Computed values

formula	system	functional	remark	result
α-cristobalite SiO2(101) surface with 4.9 single silanol groups per nm²	C atom (bonded to 2 H, O and C; one of 5 alike) of intact adsorbed Nb(OEt)5, surface concentration Γ = 0.61 nm⁻²	HSE06 ΔSCF on r2SCAN+rVV10 geometries	not checked against measurements	core-level C 1s binding-energy shift (relative to C bonded to 2 H, O and C in gaseous Nb(OEt)5) -0.17 eV
p(2×1)-O/Mo(110) (0.5 ML, threefold hollow)	C atom (bonded to 4 C) of intact adsorbed tBuCOOH, surface concentration Γ = 0.89 nm⁻²	r2SCAN ΔSCF on r2SCAN+rVV10 geometries	not checked against measurements; the hole is probably overscreened in this small cell	core-level C 1s binding-energy shift (relative to C bonded to 4 C in gaseous tBuCOOH, after adding the adsorbate-free surface's work function) -0.33 eV; final-state (screening) part of the C 1s shift (relative to C bonded to 4 C in gaseous tBuCOOH, after adding the adsorbate-free surface's work function) -1.55 eV
Ru(0001)-(2×2) with 0.25 ML of O in hcp sites	C atom (bonded to H, 2 C and Ru; one of 9 alike) of intact adsorbed RuCp2, surface concentration Γ = 0.99 nm⁻²	r2SCAN ΔSCF on r2SCAN+rVV10 geometries	not checked against measurements; the hole is probably overscreened in this small cell; a charge-transfer final state, so the main line may lie higher	binding-energy shift ΔEB of the C 1s level from that of C bound to H, 2 C and Ru in gaseous Cp2Ru after addition of the adsorbate-free surface's work function φ -0.02 eV; final-state (screening) part of the C 1s shift (relative to C bonded to H, 2 C and Ru in gaseous RuCp2, after adding the adsorbate-free surface's work function) -1.29 eV
hydroxylated (-111) surface of monoclinic HfO2 with 2.3 terminal and 2.3 bridging OH groups per nm²	C atom (in C13H17HfO; bonded to 3 C and Hf; one of 2 alike) of the adsorbed product of the step O-H* + Hf(MeCp)2Me(OMe) → O-Hf(MeCp)2(OMe)* + CH4, surface concentration Γ = 0.76 nm⁻²	PBEsol ΔSCF on r2SCAN+rVV10 geometries	not checked against measurements; the product may have lower forms	core-level C 1s binding-energy shift (relative to C bonded to 3 C and Hf in gaseous Hf(MeCp)2Me(OMe)) -0.11 eV
SiO2 on the polar faces of 4H-SiC	C atom (bonded to 1 H at 1.08 Å and 3 Si at 1.86 to 1.88 Å; bonded to the added H; 3.9 Å into the 4H-SiC from the interface at the Si face (0001) of 4H-SiC) (the lower in binding energy of 2 such) at a Si vacancy with added 4 H (charge 0; 3.2 Å into the 4H-SiC from the interface at the Si face (0001) of 4H-SiC) in a stack	r2SCAN ΔSCF on HSE06 geometries	atoms' shifts narrowly missed their lab check; one small model of the interface	ΔBE (C 1s, same atom, with defect minus without) 0.05 eV
hydroxylated α-Al2O3(0001), with 15.3 bridging OH per nm²	C atom (bonded to 3 H and N; one of 8 alike) of intact adsorbed Zr(NMe2)4, coverage 0.73 per nm²	HSE06 ΔSCF on r2SCAN+rVV10 geometries	not checked against measurements	C 1s XPS chemical shift referenced to carbon bonded to 3 H and N in gaseous tetrakis(dimethylamido)zirconium(IV) -1.15 eV
clean Ir(111) surface	C atom (bonded to 3 C and Pt) of intact adsorbed Pt(MeCp)Me3, surface concentration Γ = 0.98 nm⁻²	r2SCAN ΔSCF on r2SCAN+rVV10 geometries	not checked against measurements	core-level C 1s binding-energy shift (relative to C bonded to 3 C and Pt in gaseous Pt(MeCp)Me3, after adding the adsorbate-free surface's work function) -0.44 eV; initial-state part of the C 1s shift (relative to C bonded to 3 C and Pt in gaseous Pt(MeCp)Me3, after adding the adsorbate-free surface's work function) 1.86 eV; final-state (screening) part of the C 1s shift (relative to C bonded to 3 C and Pt in gaseous Pt(MeCp)Me3, after adding the adsorbate-free surface's work function) -2.30 eV
silicon (111) surface with one OH bonded to every outermost atom	C atom (in C3H9Si; bonded to 3 H and Si; one of 3 alike) of the adsorbed product of the step O-H* + SiMe3(NMe2) → O-SiMe3* + HNMe2, surface concentration Γ = 0.87 nm⁻²	r2SCAN ΔSCF on r2SCAN+rVV10 geometries	not checked against measurements; an idealized termination; the product may have lower forms	C 1s binding energy shift vs. C bound to 3 H and Si in gas-phase DMATMS -1.17 eV; C 1s XPS binding energy shift due to initial-state effects, relative to C attached to 3 H and Si in N-(trimethylsilyl)dimethylamine (TMSDMA) vapor -0.02 eV; final-state component of the C 1s CLS vs C bonded to 3 H and Si in Me3SiNMe2(g) -1.15 eV
clean Rh(111) surface	C atom (bonded to H and 2 C, and to Rh of the surface; one of 3 alike) of intact adsorbed pyridine, surface concentration Γ = 1.01 nm⁻²	RPBE ΔSCF on r2SCAN+rVV10 geometries	not checked against measurements	core-level C 1s binding-energy shift (relative to C bonded to H and 2 C in gaseous pyridine, 1.39 and 1.39 Å from its heavy neighbours, after adding the adsorbate-free surface's work function) -1.47 eV
bare TiN(100)	C atom (bonded to 3 H and Ga; one of 2 alike) of intact adsorbed GaMe3, coverage 0.86 per nm²	r2SCAN ΔSCF on r2SCAN+rVV10 geometries	not checked against measurements; the hole is probably overscreened in this small cell	C 1s core-level shift relative to C bonded to 3 H and Ga in gas-phase GaMe3, with the work function of the adsorbate-free surface added -2.20 eV; final-state (screening) part of the C 1s shift (relative to C bonded to 3 H and Ga in gaseous GaMe3, after adding the adsorbate-free surface's work function) -2.03 eV
beta-silicon nitride	Ti_Si-C_N associate, charge -1, on the N site with 3 Si at 1.73 to 1.74 Å, atom: C with 2 Si at 1.75 Å and 1 Ti at 1.86 Å, part of the defect	PBEsol ΔSCF on r2SCAN geometries	such values missed their lab check	ΔEB(C 1s) relative to C_Si (q = 0) -8.42 eV
(0001)-oriented 4H-SiC with a single OH attached to every outermost silicon atom	C atom (bonded to 2 H, C and Al; one of 3 alike) of intact adsorbed AlEt3, surface concentration Γ = 1.02 nm⁻²	PBEsol ΔSCF on r2SCAN+rVV10 geometries	not checked against measurements; an idealized termination	C 1s core-level shift vs. C bonded to 2 H, C and Al in gas-phase Al(C2H5)3 -1.76 eV